DFT results

* Cd₃STe₂ (I-4m2): LDA hole mass (harmonic mean over directions) 0.114 m_e
* thallium cadmium chloride (Tl₂CdCl₄) (I4/mmm): WC (remark: doubtful) hole mass (harmonic mean over directions) 0.749 m_e
* MgZn₂S₂Te (P3m1): PBEsol hole mass (harmonic mean over directions) 0.265 m_e, shear modulus (Hill average) 24.06 GPa, Young's modulus (Hill average) 63.58 GPa, elastic constant C11 99.25 GPa, elastic constant C12 42.86 GPa
* scandium indium nitride (Sc₂InN₃) (I4/mmm), (001) in-plane biaxial strain of +0.75%: r²SCAN+rVV10 (remark: doubtful) hole mass (harmonic mean over directions) 0.397 m_e
* GaAl3Sb2As2 (P-4m2): PBEsol hole mass (harmonic mean over directions) 0.152 m_e, shear modulus (Hill average) 33.89 GPa, Young's modulus (Hill average) 85.92 GPa, elastic constant C11 114.5 GPa, elastic constant C12 26.10 GPa
* cubic BaCl₂ (Fm-3m): PBEsol hole mass (harmonic mean over directions) 1.118 m_e
* cubic K₃Sb: LDA (remark: doubtful) hole mass (harmonic mean over directions) 0.918 m_e
* LiNCO (R3m): GLLB-SC (remark: doubtful) hole mass (harmonic mean over directions) 2.555 m_e